Simulation summary

Crystal & Case & Theory & Remark & Result \\
\hline
CoAl(110)–CaF$_2$(111) interface & - & r²SCAN+rVV10 with HSE06 band edges & - & n-SBH 3.89 eV \\
Si$_{0.5}$Ge$_{0.5}$ on Ge(001) with a substitutional Al impurity (Ge or Si site) at the interface & sheet concentration of 1.55×10¹⁴ atoms/cm² & DFT-r2SCAN & the alloy is an ordered stand-in & dopant energy on the Si sublattice deep inside Si$_{0.5}$Ge$_{0.5}$, relative to the primary interface site 0.24 eV; dopant energy on the Ge sublattice deep inside Si$_{0.5}$Ge$_{0.5}$, relative to the primary interface site 0.24 eV \\